First-principles data

crystal  symmetry  functional  bulk modulus B0 [GPa]
SrLaPt₂P₂  P6₃/mmc, No. 194  r2SCAN  104
AuGa₁₅Bi₈P₈  C2, No. 5  r2SCAN+rVV10  63
Ti₅In₂Al  I4/mcm, No. 140  r2SCAN+rVV10  111
ScHf₃S₆  C2/m, No. 12  r2SCAN+rVV10  88
CaY₇Cr₈Te₈O₄₈  P1̄, No. 2  r2SCAN+U  156
Sc₂ZrCo  Cmcm, No. 63  r2SCAN  79
La₅Ga₂Sb₂  Cmce, No. 64  r2SCAN  50
TlPb₃Se₄  Cmmm, No. 65  r2SCAN+rVV10  51
PbNi₂F₆  P3̄1m, No. 162  r2SCAN+U  81
HfNi₄P₂  P4₂/mnm, No. 136  r2SCAN  216
CdIn4Sb4S  Imm2  r2SCAN+rVV10  47
Bi₁₄Mo₅O₃₆  C2, No. 5  r2SCAN  73
Mg4Mo2O9  C2/c  r2SCAN+U  156
monoclinic NbTe2  C2/m  r2SCAN  32
MgZr  P4/mmm, No. 123  r2SCAN  66
sodium metaantimonite  C2/c, No. 15  r2SCAN  37
Tl₅Al₃Se₈  P4̄2m, No. 111  r2SCAN+rVV10  33
SrGaGeH  P3m1, No. 156  r2SCAN+rVV10  55
LiMgRhGa  F4̄3m, No. 216  r2SCAN  99
NiCu₂Zn₅  P4/mmm, No. 123  r2SCAN+rVV10  140
Nb₂Mo₂C₃  C2/m, No. 12  PBEsol  228
Ba₃Ir₂O₇  I4/mmm, No. 139  r2SCAN  141
BiScTe3  P21/m  r2SCAN+rVV10  32
HfReMn  Amm2, No. 38  r2SCAN  178